DFT results

U$_4$CN$_3$ in #166 / r2SCAN meta-GGA / theoretical density 13.84 g/cm^3 / energy above the convex hull of competing phases 17 meV/atom / atomisation energy per atom 6.67 eV per atom / N(E$_F$) 0.79 per eV per atom
BiScNa in #139 / r²SCAN+rVV10 / theoretical density 5.35 g/cm^3 / energy above the convex hull of competing phases 105 meV/atom / atomisation energy per atom 3.17 eV per atom / N(E$_F$) 0.41 per eV per atom
Pd$_2$CdTe$_6$ in #12 / r²SCAN+rVV10 / theoretical density 7.76 g/cm^3 / energy above the convex hull of competing phases 59 meV/atom / atomisation energy per atom 3.09 eV per atom / N(E$_F$) 0.38 per eV per atom
NbTa$_2$C$_3$ in #71 / r2SCAN meta-GGA / theoretical density 12.17 g/cm^3 / energy above the convex hull of competing phases 13 meV/atom / atomisation energy per atom 8.21 eV per atom / N(E$_F$) 0.31 per eV per atom
La$_3$SiBr$_2$ in #139 / r²SCAN+rVV10 / theoretical density 5.77 g/cm^3 / energy above the convex hull of competing phases 86 meV/atom / atomisation energy per atom 4.77 eV per atom / N(E$_F$) 0.48 per eV per atom
Y$_6$GeV$_5$O$_{24}$ in #2 / r²SCAN+U / theoretical density 4.30 g/cm^3 / energy above the convex hull of competing phases 41 meV/atom
NbPd$_7$Zn$_7$KF$_{48}$ in #1 / r²SCAN0 / theoretical density 4.65 g/cm^3
PtAg2 in Immm / r²SCAN+rVV10 / theoretical density 14.04 g/cm^3 / energy above the convex hull of competing phases 49 meV/atom / atomisation energy per atom 4.16 eV per atom / N(E$_F$) 0.28 per eV per atom
Ba$_8$Ti$_6$O$_{21}$ in #6 / r²SCAN+U+rVV10 / theoretical density 5.89 g/cm^3 / energy above the convex hull of competing phases 24 meV/atom
Cm$_3$O in #182 / r2SCAN meta-GGA / theoretical density 13.06 g/cm^3 / energy above the convex hull of competing phases 93 meV/atom / atomisation energy per atom 4.91 eV per atom / N(E$_F$) 0.77 per eV per atom
W$_5$N$_6$ in #193 / r²SCAN+rVV10 / theoretical density 14.50 g/cm^3 / energy above the convex hull of competing phases -3 meV/atom / atomisation energy per atom 7.01 eV per atom / N(E$_F$) 0.07 per eV per atom
Ti7N9 in P4/mmm / r2SCAN meta-GGA / theoretical density 4.78 g/cm^3 / energy above the convex hull of competing phases 90 meV/atom / atomisation energy per atom 6.39 eV per atom / N(E$_F$) 0.42 per eV per atom
BeGa2O4 in Cc / r2SCAN meta-GGA / theoretical density 4.52 g/cm^3 / energy above the convex hull of competing phases 33 meV/atom / atomisation energy per atom 5.29 eV per atom
wurtzite gallium mononitride in #186 / r2SCAN meta-GGA / theoretical density 6.11 g/cm^3 / energy above the convex hull of competing phases -646 meV/atom / atomisation energy per atom 4.47 eV per atom [observed: density 6.15 g/cm³ (298 K), cohesive energy 4.64 eV per atom (wurtzite)]
Ta$_{11}$Ag$_3$CaO$_{30}$ in #146 / r2SCAN meta-GGA / theoretical density 8.46 g/cm^3 / atomisation energy per atom 6.91 eV per atom
TlCdHgNbZr$_4$B$_8$ in #156 / r2SCAN meta-GGA / theoretical density 8.35 g/cm^3 / energy above the convex hull of competing phases 70 meV/atom / atomisation energy per atom 5.90 eV per atom / N(E$_F$) 0.20 per eV per atom
CsVN2 in Fd-3m / r²SCAN+rVV10 / theoretical density 4.94 g/cm^3 / energy above the convex hull of competing phases -198 meV/atom / atomisation energy per atom 4.85 eV per atom
MoSn$_7$AlCd$_7$Cu$_{16}$Te$_{24}$Se$_8$ in #8 / r²SCAN+rVV10 / theoretical density 5.99 g/cm^3 / atomisation energy per atom 3.25 eV per atom
SnCd$_4$Mg$_{10}$Te$_{16}$ in #28 / r²SCAN+rVV10 / theoretical density 4.48 g/cm^3 / energy above the convex hull of competing phases 20 meV/atom / atomisation energy per atom 2.96 eV per atom
ZrBa$_6$O$_8$ in #225 / r2SCAN meta-GGA / theoretical density 5.54 g/cm^3 / energy above the convex hull of competing phases 57 meV/atom / atomisation energy per atom 5.70 eV per atom
PdCaF$_6$ in #148 / r2SCAN meta-GGA / theoretical density 3.82 g/cm^3 / energy above the convex hull of competing phases -84 meV/atom / atomisation energy per atom 3.94 eV per atom [observed: density 3.81 g/cm³ (LiSbF6 type, X-ray)]
ScMn$_4$N$_5$ in #166 / r2SCAN meta-GGA / theoretical density 5.77 g/cm^3 / energy above the convex hull of competing phases 49 meV/atom / atomisation energy per atom 4.95 eV per atom / N(E$_F$) 0.28 per eV per atom
NaAgMgSnO4 in P21/c / r²SCAN+rVV10 / theoretical density 5.75 g/cm^3 / energy above the convex hull of competing phases 4 meV/atom / atomisation energy per atom 4.53 eV per atom
Sb$_6$As$_8$Te$_{21}$ in #159, without spin polarization / r²SCAN+rVV10 / theoretical density 6.00 g/cm^3 / atomisation energy per atom 2.71 eV per atom